Computed values

We ran HSE06@PBE on CdMg$_2$Zn$_2$O$_5$ (Cm) and found that its calculated bandgap energy is 2.68 eV. When a sheet of PtSSe is calculated with HSE06, the calculated bandgap energy is 2.28 eV.